Task: estimate the PBE result for CrAlCSi (space group R3m) (at 6 GPa).
Answer: lattice constant a 2.884 Å, density 4.449 g/cm³, mean distance to the nearest neighbour 2.123 Å and mean distance from the Al site to its 3 nearest neighbours 2.004 Å

Task: estimate the r2SCAN result for WHfO5 (space group Pmn21) (uniaxial strain ∥ [001]: -1.5%).
Answer: lattice constant a 3.859 Å, lattice constant b 3.939 Å, lattice constant c 13.01 Å, density 7.429 g/cm³, mean distance to the nearest neighbour 1.885 Å and shortest distance from W to its first shell of neighbours 1.760 Å